{"compound": "uncovered (0001) face of ruthenium", "system": "Mo atom (bonded to 5 C, and to 4 Ru of the surface) of intact adsorbed Mo(C6H6)2, adsorption density 0.99 nm⁻²", "method": "r²SCAN on r²SCAN+rVV10 geometries", "remark": "partly dissociated, with a bond stretched by over 18%; at best metastable, as a reacted form is lower", "Q_Bader of Mo (ground state) [e]": 0.98, "q_Bader(Mo) with the core hole (hole charge included) [e]": 0.56, "core-hole-induced increase in the adsorbate's Bader electron count (overestimates CT)": 1.22}